Ce-doped polar orthorhombic (Pca2_1) ZrO<sub>2</sub> with Ce on 6.25% of cation sites, the dopants filling adjacent cation planes normal to the polar phase's c axis in turn, zero stress, Zr<sub>30</sub>Ce<sub>2</sub>O<sub>64</sub> supercell, homogeneous switching with the polar and spacer layers exchanging roles; DFT-PBEsol (remark: not checked against measurements); polarization switching barrier: 28.3 meV per formula unit; energy of the polarization-reversed state with respect to the starting state, for a fixed dopant arrangement: -0.7 meV per formula unit; P<sub>s</sub> along c (ΔP/2): 51.3 μC/cm2
anatase TiO<sub>2</sub>, B<sub>Ti</sub>; DD-RSH-CAM (remark: this charge state isn't settled); shortest B–O bond length, q = +3: 1.41 Å; displacement of B from the lattice site in charge state +3: 0.99 Å; shortest B–O bond length, q = +2: 1.37 Å; displacement of B from the lattice site in charge state +2: 1.13 Å; shortest B–O bond length, q = -1: 1.37 Å; displacement of B from the lattice site in charge state -1: 1.15 Å